Simulation summary

* amorphous Ta2O5 with 4.7 OH per 100 Å² of surface, reaction C5H13O2Si* + H2 → C5H14O2Si + H* at a full inhibitor layer of trimethoxy(propyl)silane (bound by Si(nPr)(OMe)3 + H* → SiC5H13O2* + CH4O; 1.6 per nm²), in-plane cell area 1.27 nm²: r2SCAN+rVV10 (remark: one patch of a glass that a learned potential made; the slab has a lower form) dTS(Si–H) of the bond formed in the reaction 1.73 Å, dTS(H–O) of the bond formed in the reaction 1.15 Å, transition-state distance of the cleaved H-H bond 1.11 Å, Si–O separation at the saddle point for the bond that breaks 1.77 Å, TS imaginary frequency (lower bound) 1078 1/cm
* dimerized Si0.5Ge0.5(100)-(2×1) with all dimer atoms singly capped by hydrogen, etch step (*Si)SiH3 + *Ge-H → *Si + *Ge + SiH4(g) (SiH4 leaving, with a neighbour's H; once the site has reacted with 2 H2), starting coordination of the Si site: 3 H at 1.48, 1.48, 1.49 Å + 1 Si at 2.35 Å, scissile bond 2.35 Å, A_cell = 1.22 nm²: r2SCAN+rVV10 (remark: one random arrangement of the alloy) Si-H distance at the transition state (a bond that the reaction forms) 1.53 Å, germanium–hydrogen separation in the transition state for the bond that breaks 1.96 Å, TS bond distance of the Si–Si bond cleaved in the reaction 3.32 Å
* H-covered 4H-SiC(000-1) surface with steps one bilayer high, reaction SiH3(g) + H* → SiH4(g) (abstraction by a radical) at a surface Si atom at a step's edge, in-plane supercell area 2.62 nm²: r2SCAN+rVV10 transition-state interatomic distance of the Si–H bond made in the reaction 1.74 Å, R(Si-H) in the transition-state geometry, bond broken 1.82 Å, lower bound on ν_imag at the transition state 785 1/cm
* Cu(111) (clean surface), reaction SiH2(NEt2)2 → SiH(NEt2)2* + H* (SiH2(NEt2)2 = bis(diethylamino)silane), in-plane cell area 1.48 nm²: r2SCAN+rVV10 Si–H separation at the saddle point for the bond that breaks 1.99 Å, TS imaginary frequency (lower bound) 587 1/cm, ΔZPE‡ relative to the separated reactants -0.11 eV
* amorphous Al2O3 with 7.2 OH per 100 Å² of surface, reaction C3H9Si* + H2 → C3H10Si + H* at a full inhibitor layer of (diethylamino)trimethylsilane (bound by SiMe3(NEt2) + H* → SiC3H9* + C4H11N; 2.7 per nm²), in-plane cell area 1.11 nm²: r2SCAN+rVV10 (remark: one patch of a glass that a learned potential made; the slab has a lower form) dTS(Si–H) of the bond formed in the reaction 1.79 Å, dTS(H–O) of the bond formed in the reaction 1.07 Å, transition-state distance of the cleaved H-H bond 1.24 Å, Si–O separation at the saddle point for the bond that breaks 1.79 Å, TS imaginary frequency (lower bound) 757 1/cm
* amorphous SiO2 with 4.1 OH per nm², etch step (*O)2SiF2 + H2(g) → (*O)SiHF2 + *OH (H2 breaking the Si-O back bond; once the site has reacted with 1 HF), at the Si that starts bonded to F at 1.57, F at 1.58, O at 1.60 and O at 1.61 Å, whose 1.61 Å bond breaks, 1.45 nm² cell: r2SCAN+rVV10 (remark: one patch of a glass that a learned potential made; one site of one small amorphous model; the surface is metastable, as it has a lower form) Si-H distance at the transition state (a bond that the reaction forms) 1.65 Å, O-H distance at the transition state (a bond that the reaction forms) 1.17 Å, TS bond distance of the H–H bond cleaved in the reaction 1.08 Å, silicon–oxygen separation in the transition state for the bond that breaks 1.79 Å, lower bound on the magnitude of the TS imaginary frequency 1255 1/cm